Within DFT-r2SCAN, CaNiSi₂ (Cmcm, no. 63) is found to have a density of states within about 0.4 eV of the Fermi energy of 0.310 states/eV per atom.